crystal	symmetry	method	remark	result
NbAuBi	I4/mmm, no. 139	r2SCAN	-	⟨ε2^inter⟩ (800–2500 nm) 27
K₂VBr₂F₄	Fmmm, no. 69	r2SCAN+U	-	ΔHf -2.59 eV per atom
Sc4Ni2InSi4	C2/m	r2SCAN	-	Sc 3d PDOS per atom integrated over occupied states 2.0; occupied Sc 3d band center relative to the Fermi level -2.10 eV; Ni 3d PDOS per atom integrated over occupied states 8.9; occupied Ni 3d band center relative to the Fermi level -2.39 eV; In 5s PDOS per atom integrated over occupied states 1.1; occupied In 5s band center relative to the Fermi level -6.47 eV
C20H32CoN10O8	P-1	r2SCAN+rVV10	-	electron effective mass mn* (density of states) 12 m₀; NC (300 K) 1e+21 cm⁻³; spacing of the two lowest conduction bands in the spin channel of the CBM 0.79 eV; energy of the opposite-spin conduction band minimum above the CBM 0.81 eV; valence-band density-of-states effective mass 15 m₀; effective density of states at the valence band edge at 300 K 1.4e+21 cm⁻³
YSc₄Zn₅	P4/mmm, no. 123	r2SCAN	-	bare plasma frequency ωpl 4.05 eV; Fermi velocity vF (rms) 3.98 ×10⁵ m/s; product of electrical resistivity ρ and carrier mean free path λ 12.9 ×10⁻¹⁶ Ω m²; plasma frequency along the direction where it is lowest 3.27 eV; maximum Drude plasma frequency 4.38 eV; product of bulk resistivity and mean free path (ρ0λ) along the optimal axis 11.3 ×10⁻¹⁶ Ω m²
MgPtSi	Pnma, no. 62	r2SCAN	-	volume-normalised absorption cross-section of a small spherical particle in water over 400–700 nm 22 μm²/μm³; volume-normalised absorption cross-section of a small spherical particle in water over 700–1350 nm 4.3 μm²/μm³
RaVS₃	Cmc2₁, no. 36	r2SCAN shifted to the HSE06 gap	-	calculated absorption edge offset above Eg 0.05 eV; optical absorption edge at 10 μm⁻¹ (direct transitions only) 2.20 eV; direct-transition absorption coefficient α(589 nm) 5.1 per μm; ideal solar conversion efficiency of a 0.5 micron thick PV cell without phonon-assisted absorption 22.1 %
CsOsOBr₄	C2/m, no. 12	r2SCAN+rVV10 shifted to the HSE06 gap	-	calculated absorption edge offset above Eg 0.06 eV; optical absorption edge at 10 μm⁻¹ (direct transitions only) 1.20 eV; ideal solar conversion efficiency of a 0.5 micron thick PV cell without phonon-assisted absorption 4.7 %
Rb3NiNp2O9	P-3m1	r2SCAN+U	-	nearest-neighbour Np–O distance 1.98 angstrom; nearest-neighbour Ni–O distance 2.16 angstrom; nearest-neighbour Rb–O distance 2.92 angstrom
Hf₃Au₂In₃	P-62m, no. 189	r2SCAN	metallic, and in good metals electrons carry most of the heat	ratio of bulk modulus to shear modulus 2.42; longitudinal acoustic velocity 3.84 km s⁻¹; shear-wave speed cs 1.98 km s⁻¹; Debye sound velocity vD 2.22 km s⁻¹; T_Debye 240 K; amorphous limit of the lattice thermal conductivity 0.57 W/mK
Nb₅AlAs₂	I4/mcm, no. 140	r2SCAN	-	⟨ε2^inter⟩ (800–2500 nm) 46
BaTa(PO₄)₂	C2/m, no. 12	r2SCAN	-	elastic stiffness C44 45.6 GPa; elastic stiffness C55 34.5 GPa; elastic stiffness C66 33.6 GPa; elastic stiffness C15 -13.2 GPa; elastic stiffness C25 -18.8 GPa; elastic stiffness C35 -6.8 GPa